(100) SrGeV2O8 surface [C2/m], 12.6 Å slab
functional: TPSS
remark: doubtful: it includes the strain energy of another functional's geometry
surface formation energy: 1.7 J m⁻²